When a surface O atom (bonded to H and 2 Zn, and to Al of the adsorbate; donating an H bond to O; 1.3 Å below the adsorbate-free surface's top heavy atom) beside reacted AlEt3 (split into C4H10Al (on O) and C2H5 (on Ga)) on amorphous InGaZnO₄ surface at a coverage of 6.9 OH per nm² (coverage 0.86 per nm²) is calculated with r²SCAN+rVV10 (remark: one small patch, and a learned potential made the glass; the surface is metastable, as it has a lower form; other products may be lower), the bond length d(O-H) is 1.00 Å, the O-Zn bond length (min) is 2.07 Å, the longest O–Zn bond length is 2.11 Å, the O–Al(ads) bond length is 1.83 Å and the hydrogen-bond distance from the donated H to the O acceptor is 1.61 Å. We ran r²SCAN on HSE06 geometries on Auᵢ in alpha-quartz silicon dioxide [P3₂21, trigonal] (charge 0, spin 1/2, about C1 symmetry) (remark: this charge is never the stable one) and found that its total net spin on gold atoms is 0.41 electrons, its total net spin on oxygen atoms is 0.50 electrons and its total net spin on silicon atoms is 0.09 electrons.